Simulation summary

formula; space group; functional; net magnetic moment [μB/atom]
Fe-Cu-Sn compound FeCuSn; Cmcm, No. 63; HSE06; 0.0